Calculated properties

Sn_Si in PtSi(011) (Si termination, depth 1.9 Å), lattice parameters b < a < c | BEEF-vdW on rescaled rev-vdW-DF2 geometries (remark: the same calculation in rev-vdW-DF2 missed its lab check on pure metals; metastable, as the impurity lies lower away from the site) | impurity formation energy E_form for Sn in place of Si, relative to the elemental solids α-Sn and Si: 0.92 eV | segregation energy E_seg with respect to the same type of site at a depth of 5.1 Å (negative if this site is favoured): 0.00 eV
a single Rh adatom at an A step (with a square microfacet), with Zn in every second site of its edge, of Rh(111) | transition-state theory on r²SCAN+rVV10 with PBEsol's prefactor (remark: this method missed its lab check on barriers; the slab's magnetism may be an artefact; the added element's arrangement is assumed) | terrace hopping rate per path at 25 °C: 6.6e+09 s⁻¹ | terrace hopping rate per path at 100 °C: 2.1e+10 s⁻¹ | terrace hopping rate per path at 250 °C: 7.7e+10 s⁻¹
amorphous Ga2O3, H atom (neighbours Ga at 1.52 Å (which has 3 O); nearest O at 2.41 and 2.46 Å) at interstitial H (charge -1; as H on metal; nearest metals Ga at 1.5 Å, Ga at 2.3 Å, Ga at 3.0 Å, Ga at 3.4 Å and Ga at 3.5 Å) | HSE06 on r²SCAN geometries (remark: such values missed their lab check, which had only other elements; a learned potential made the glass; usually not the lowest form at this charge; includes a lasting rearrangement of the glass) | nuclear quadrupole coupling constant C_Q of ²H: 0.096 MHz | quadrupole asymmetry parameter η: 0.04
4H-carborundum (space group P63mc, no. 186), beryllium dopant on a carbon site, 4H, C k site, +4 charge state, off-center Be, resembling a vacancy–interstitial pair | DFT (r2SCAN) | interatomic distance from Be to each of its 3 nearest C among the neighbours of Be and of its original site: 1.83 angstrom | longitudinal force constant between Be and each of the 3 nearest C atoms neighboring it or its starting site: 4.6 eV/Å² | interatomic distance from Be to each of its 3 nearest Si among the neighbours of Be and of its original site: 2.32 angstrom | longitudinal force constant between Be and each of the 3 nearest Si atoms neighboring it or its starting site: 4.8 eV/Å² | beryllium–silicon separation for the 4th to 5th nearest Si atoms in the combined coordination environment of Be and its original site: 2.32 angstrom | radial force constant for the 4th to 5th shortest Be–Si contacts (counting Si atoms neighbouring Be or its unrelaxed site): 3.7 eV/Å²
NiAl (space group Pm-3m), free-standing 1.07 nm thick (111) film, 13 atomic layers, both faces Al-terminated, with 7.1 Cl atoms/nm² adsorbed in an ordered layer on the top face | DFT (r2SCAN) | geometry-optimised interlayer separation (layers 1 and 2 from the top): 1.075 angstrom | geometry-optimised interlayer separation (layers 2 and 3 from the top): 0.489 angstrom | geometry-optimised interlayer separation (layers 3 and 4 from the top): 0.945 angstrom
Zr-doped BaTiO3 perovskite (2 Zr replacing Ti per 8 f.u.), solid solution modeled by a single SQS, zero applied stress, Cm space group, a ≤ b ≤ c in pseudocubic notation | DFT (LDA) (remark: not checked against measurements) | unit-cell edge length a: 3.986 angstrom | lattice parameter b: 3.986 angstrom | c-axis length: 4.059 angstrom | volume per f.u.: 64.48 Å³ | avg. ∠M–X–M (X = anion linking MX₆ octahedra): 173.4 degrees | maximum deviation from 90° of the angles between lattice vectors: 0.1 degrees
a free-standing (110) film of 8 cation layers cut from monoclinic (P21/c) HfO2, with 2 H2O taken up on each face per 38 Å² cell | r²SCAN+rVV10 (remark: not checked against measurements) | mean cation–anion bond length in cation layer 1 (numbered from the surface, average of the two faces): 2.106 angstrom | mean cation–anion bond length in cation layer 2 (numbered from the surface, average of the two faces): 2.131 angstrom | mean cation–anion bond length in cation layer 3 (numbered from the surface, average of the two faces): 2.122 angstrom | mean cation–anion bond length in cation layer 4 (numbered from the surface, average of the two faces): 2.126 angstrom
gas-phase dissociative ionization e⁻ + InHMe → InMe + H⁺ + 2 e⁻ | B2GP-PLYP-D3(BJ)//ωB97X-D3(BJ) (remark: not checked against measurements) | thermochemical threshold at 0 K: 14.82 eV
InGaZnO4 (indium gallium zinc oxide) (space group P2/m, no. 10), mercury dopant on a gallium site, Ga and Zn ordered in rows, charge -1, atom: Zn with 5 O at 1.99 to 2.12 Å, 3.2 Å from the defect | DFT (r2SCAN) | ground-state q_Bader(Zn): 1.34 e | defect-induced change in the Bader charge on zinc: 0.01 e
ZrCl3 (zirconium(III) chloride) (space group P63/mcm, no. 193) | optB88-vdW//rev-vdW-DF2 (remark: not checked against measurements; has imaginary modes; open d shells are described poorly without a U) | formation energy from the elements: -2.01 eV atom⁻¹; vs lab value: ZrCl3 (phase not stated): formation enthalpy = -719.6 kJ/mol
gaseous SO2, name: sulfur dioxide | ωB97M-V//ωB97X-D3(BJ) | spin degeneracy of the electronic ground state: 1
Hf(OMe)4 adsorbed on bare W(110), non-dissociative adsorption, θ = 0.88 nm⁻² | r²SCAN+rVV10 | deformation energy of the surface: 0.55 eV | E_def(adsorbate): 3.26 eV | adsorbate-surface interaction energy relative to the deformed fragments: -7.54 eV | nonlocal dispersion contribution to the adsorption energy: -0.98 eV
Ta (tantalum metal) (space group Im-3m, no. 229), substitutional gold | DFT (r2SCAN) (remark: the same calculation in PBEsol missed its lab check) | defect relaxation volume: -2.0 Å³ | dE_f/dε for biaxial strain in the (110) plane, tension positive: 24 meV/% | slope of defect formation energy vs. axial tensile strain, uniaxial stress in the [100] direction: 6 meV/%
reaction Mo(CH2CHCH2)Cp(CO)2* → Mo(CH2CHCH2)Cp(CO)* + CO* on Mo(110) precovered with 1.7 (Cp) per nm², lateral cell area: 1.75 nm² | harmonic transition-state theory on r²SCAN+rVV10//rev-vdW-DF2 (remark: the same calculation in rev-vdW-DF2 missed its lab check on clean surfaces' barriers; may be too fast, as any rise to the separated fragments isn't counted) | decadic logarithm of the reactive sticking coefficient at 300 °C in the absence of blocking by the layer: 0.0
O vacancy near the interface of a HfO2 and SiO2 bilayer on Si(001), HfO2 outermost, 0.3 Å into the Si from interface 1, the upper (001) face of Si against SiO2, total charge 0, reaction: among the atoms of Si-Si + HCl, a step that breaks Si-Si, Hf-Cl and O-H and forms Si-H, Si-Cl and Si-H | HISS + transition-state theory with a kT/h prefactor (remark: one path at one site in one model; a more direct path may be much lower; an end point may not be fully relaxed; more than one step, with one saddle converged; not checked against measurements) | order of magnitude, log10(k/s⁻¹), of the forward rate with zero-point vibrational energy correction at 125 °C: -11.8 | order of magnitude, log10(k/s⁻¹), of the forward rate with zero-point vibrational energy correction at 400 °C: -1.5
fcc Cu(111) / 3 atomic planes of Ta-terminated rock-salt TaN(111) / hcp Ru(0001) junction, stacking sequence from the bottom, 13:9:12 surface-cell match, coherency strain at most 1.4%, relative azimuthal rotation of close-packed rows between neighbours 14° then 30° | DFT (r2SCAN) (remark: this method missed its lab check; an idealized interface) | work of adhesion of the interface between the lower Cu and the TaN layer: 4.04 J/m2 | work of adhesion per unit area of the upper Ru to the TaN: 5.75 J/m2
the gas-phase dissociative ionization e⁻ + WO2(OH)2 → WO2(OH) + OH⁺ + 2 e⁻ | PBE0-D3(BJ)//ωB97X-D3(BJ) (remark: not checked against measurements) | thermochemical threshold at 0 K: 18.01 eV
interstitial O in amorphous In-Ga-Zn oxide (In:Ga:Zn = 2:1:3), at a site where it rests at charge 0 as a peroxide ion, with O bonded to Zn at 2.01 Å, Zn at 2.01 Å, Zn at 2.05 Å, and O bonded to Zn at 1.92 Å, In at 2.20 Å, Fermi level at the conduction band minimum, against ½O2 | DD-PBE0 (remark: a learned potential made the glass; not checked against measurements, and a related check on crystals missed; one site in one model) | defect formation energy E^f[X^q] for q = 0: 0.75 eV | defect formation energy E^f[X^q] for q = -2: -1.65 eV
initially bare bixbyite Y2O3(111), after adsorbing 3.1 HCl per nm², removal of one surface atom as YCl3(g), 1.94 nm² cell | r²SCAN+rVV10 (remark: not checked against measurements; a rebuilt layer, which a real surface needn't reach; an upper bound) | removal energy at the easiest site found, with any ligands taken from the surface: 8.06 eV
amorphous phase of In-Ga-Zn-O with 2:1:1 cation stoichiometry, In atom (bonded to 6 O; to 5 O without the defect; 2.99 Å from the defect) at interstitial H (charge -1; as H on metal; nearest metals Ga at 1.8 Å, In at 2.1 Å, Zn at 2.6 Å, Zn at 2.7 Å and In at 3.0 Å) | DFT (r2SCAN) (remark: not checked against measurements; a learned potential made the glass; usually not the lowest form at this charge; without the cell's charged background, about 0.2 eV higher per unit of positive charge; with the core hole its sign may differ) | initial-state In 1s binding energy relative to the average for indium in the defect-free film: -0.06 eV | defect-induced initial-state shift in the In 1s binding energy of the same atom: -0.10 eV
SiO2-covered Si(110) (model #2), Si atom (bonded to 4 O at 1.59 to 1.91 Å; 3.4 Å from the defect's centre; 4.1 Å into the amorphous SiO2 from the interface) at a Si dangling bond (backed by three O) (charge +1; 3.2 Å into the amorphous SiO2 from the interface) in a stack | hybrid DFT (HSE06) (remark: one small model of the interface) | IAO-derived net atomic charge q(Si) in the ground state: 1.83 e
amorphous SiO2 with 4.1 OH per nm², reaction O-H* + SiMe3(NMe2) → O-SiMe3* + HNMe2 (SiMe3(NMe2) = (dimethylamino)trimethylsilane), 1.45 nm² cell, gas at 10 Pa | transition-state theory on ωB97M-V//r²SCAN+rVV10 (remark: not checked against measurements; one patch of a glass that a learned potential made; the slab has a lower form) | activation energy from the local Arrhenius slope for gaseous product desorption at 250 °C: 0.44 eV | log10 k_des (k_des in s⁻¹) for the gaseous product at 250 °C: 11.5
amorphous Al2O3 with 7.2 F per nm², etch step *AlF + HCl(g) → *AlF-Cl + H (on 1 O) (HCl splitting its H-Cl bond), at a site with one Al that starts bonded to F at 1.78, O at 1.80, O at 1.88, O at 1.88 and O at 1.88 Å, 1.11 nm² cell | r²SCAN+rVV10 (remark: not checked against measurements; a lower path may exist; a surface atom is also pulled from its site; one patch of a glass that a learned potential made; one site of one small amorphous model; the surface is metastable, as it has a lower form) | E(TS) − E(adsorbed reactants): 0.40 eV | TS energy relative to isolated reactants: -0.28 eV | reverse barrier height: 0.87 eV
bond scission in adsorbed SiH3OC(CH3)(CHC(CH3)(O)) yielding the adsorbates SiH2OC(CH3)(CHC(CH3)(O)) and H on the Si-terminated (011) facet of IrSi (cell edges b < a < c) | harmonic transition-state theory on rev-vdW-DF2 (remark: this method missed its lab check on barriers; the saddle has no imaginary mode on a rigid slab; it probably has a faster way to split; the saddle is mainly another motion than the bond's breaking) | log10 of the backward rate constant in site⁻¹ s⁻¹ at 300 °C and unit coverages: -5.5 | log10 γ at 300 °C, γ = reaction probability per gas-surface collision: 0.0
reaction Zn(Me-amd)* → Zn* + Me-amd* on Cu(111), Me-amd: N,N'-dimethylacetamidinate | rev-vdW-DF2 (remark: this method puts whole depositions too far uphill) | reaction energy for separately adsorbed reactants and products: -0.01 eV
(2×1)-reconstructed Si(100) surface with each dimer atom capped by one H, N atom (in C6H18N3Zr; bonded to 2 C and Zr; one of 3 alike) of the adsorbed product of the step Si-H* + Zr(NMe2)4 → Si-Zr(NMe2)3* + HNMe2, 0.85 nm⁻² coverage | r²SCAN on r²SCAN+rVV10 geometries (remark: the product may have lower forms) | Bader atomic charge q(N) in the electronic ground state: -1.30 e | Bader charge of N with the core hole (hole charge included): -1.20 e | Bader electrons gained by the adsorbate upon core-hole creation (overestimates the charge transfer): 0.21
the gas-phase dissociative electron attachment e⁻ + Si(NMe2)(OEt) → Si(NMe2)⁻ + OEt | PBE0-D3(BJ)//ωB97X-D3(BJ) (remark: not checked against measurements; a ground state's spin is unsure; a structure keeps a stray imaginary mode) | thermochemical threshold at 0 K: 4.08 eV
solid Ga2(dmae)2Cl4, molecular crystal, space group P21/c, Z = 2 in the primitive cell | r²SCAN-D4//rev-vdW-DF2 (remark: the same calculation in rev-vdW-DF2 missed its lab check on differences between like compounds; melting and decomposition are ignored; this method overstates metal-organics' vapor pressures, on average over tenfold) | log10 VP (Pa, 25 °C): -6.8 | log10 VP (Pa, 175 °C): 1.0 | log10 VP (Pa, 225 °C): 2.5 | log10 VP (Pa, 275 °C): 3.7 | sublimation point at 1 Torr: 485 K
the aqueous oxidation of the Ga-Sb bond of GaCl2(H2O)-SbH2 (a cluster model of GaSb) by H2O2, 3 further explicit waters, etchant at 1 mol/L, multistep oxidation | ωB97M-V/C-PCM//B3LYP-D4 (remark: this method missed its lab check; B3LYP-D4 and ωB97M-V disagree, so the saddle may be misplaced; probably too high, as this functional overestimates saddles with a long O-O bond; the metal has fewer neighbors than in many solids, so may react far more easily than its film; the metal may hold too few waters; ωB97M-V's barriers on metals are below measured ones) | Gibbs free energy of activation ΔG‡ at 25 °C for the greatest climb from the reactants or any previously reached minimum: 107.5 kJ/mol | log10(k_Eyring/s⁻¹) per bond at 25 °C with 1 mol/L etchant: -6.0
gaseous IrI(CO)3, name: tricarbonyliodoiridium | r²SCAN-D4//ωB97X-D3(BJ) (remark: not checked against measurements) | IE_v: 8.65 eV | adiabatic ionisation energy: 8.64 eV | adiabatic electron affinity (AEA): 2.02 eV
the gas-phase dissociative electron attachment e⁻ + SeH(SiMe3) → Se(SiMe3)⁻ + H | r²SCAN-D4//ωB97X-D3(BJ) (remark: not checked against measurements) | thermochemical threshold at 0 K: 0.82 eV
gas-phase reaction SbPhCl2 → SbCl2 + Ph | CCSD(T)//PBE0-D3(BJ) (remark: not checked against measurements) | BDE at 298 K: 288.5 kJ/mol